Simulation summary

## SrLi2GeS4(1 0 1) (I-42m), half a layer of Sr termination above S, from the bulk band edges
HSE06 hybrid DFT results
ionization energy: 5.18 eV

## In7GaP8 (F-43m)
r²SCAN+rVV10 with HSE06 band edges results
Fermi-level limit for hole doping measured upward from the top of the valence band: -0.38 eV
depth of the n-type pinning level below EC: -0.68 eV

## Fe2Sr3O5(0 4 1) (Cmmm), half a layer of O termination above SrO, from the bulk band edges
HSE06 hybrid DFT results
ionization energy: 4.02 eV

## YSbS3 (P2_1/m), H_i center, defect formation energy minimized over growth conditions
r²SCAN+rVV10 with HSE06 band edges results
defect formation energy ΔHD,q (q = +1, EF = EV): 0.20 eV
defect formation energy ΔHD,q (q = -1, EF = EV): 2.25 eV

## rutile SnO2, As_O center
r²SCAN with HSE06 band edges results
remark: further charges may be stable
charge-state transition level (1+/0) referenced to the VBM: 2.61 eV
charge-state transition level (1+/0) under the CBM: 0.23 eV

## Ba5Bi3O (I4/mcm), (001) surface, ending in 0.5 Ba (out of 2 Ba) over BaBi2, from the bulk band edges
HSE06 hybrid DFT results
ionization energy: 2.21 eV

## CsBrF(0 0 1) (I4/mmm), F termination above Cs, from the bulk band edges
HSE06 hybrid DFT results
CBM depth below vacuum: 2.30 eV

## ZnGeAsP (Cc), Vac_P center
r²SCAN with HSE06 band edges results
0–0 transition energy for hole capture starting from charge state -1: 0.81 eV
relaxation energy for hole capture in charge state -1: 0.16 eV
average phonon energy ⟨ħω⟩ for hole trapping at a defect of charge -1: 20 meV
lower bound to the Huang-Rhys S factor for hole capture at a centre in charge state -1: 8.2
classical barrier ΔEb for non-radiative hole capture in the -1 charge state: 0.65 eV
free-to-bound emission peak (radiative hole capture, initial q = -1): 0.65 eV

## CdGaSbSe (R3m), Sb vacancy, in the growth that favours it most
r²SCAN+rVV10 with HSE06 band edges results
remark: further charges may be stable
defect formation energy ΔHD,q (q = +3, EF = EV): 2.45 eV
defect formation energy ΔHD,q (q = +2, EF = EV): 2.70 eV
defect formation energy ΔHD,q (q = +1, EF = EV): 2.44 eV
defect formation energy ΔHD,q (q = -1, EF = EV): 3.06 eV
defect formation energy ΔHD,q (q = -2, EF = EV): 3.92 eV
defect formation energy ΔHD,q (q = -3, EF = EV): 4.54 eV

## titanite-type CaGe2O5 (C2/c), Eu_Ca center
r²SCAN with HSE06 band edges results
0–0 transition energy for hole capture starting from charge state 0: 3.10 eV
relaxation energy for hole capture in charge state 0: 0.68 eV
average phonon energy ⟨ħω⟩ for hole trapping at a defect of charge 0: 58 meV
lower bound to the Huang-Rhys S factor for hole capture at a centre in charge state 0: 11.6
classical barrier ΔEb for non-radiative hole capture in the 0 charge state: 2.17 eV
free-to-bound emission peak (radiative hole capture, initial q = 0): 2.42 eV

## SnGe2As3 (C2/m)
r²SCAN+rVV10 results
electron affinity of an isolated layer: 3.93 eV
out-of-plane distance between a layer's outermost nuclei: 5.48 Å
bulk layer spacing d: 6.94 Å
shortest interlayer contact distance d_min: 3.42 Å

## SrZrO3 (Pnma), Cr on Zr's site
r²SCAN with HSE06 band edges results
charge-state transition level (2+/1+) referenced to the VBM: 1.33 eV
charge-state transition level (2+/1+) under the CBM: 3.98 eV
charge-state transition level (1+/0) referenced to the VBM: 1.67 eV
charge-state transition level (1+/0) under the CBM: 3.64 eV
charge-state transition level (0/1-) referenced to the VBM: 2.21 eV
charge-state transition level (0/1-) under the CBM: 3.10 eV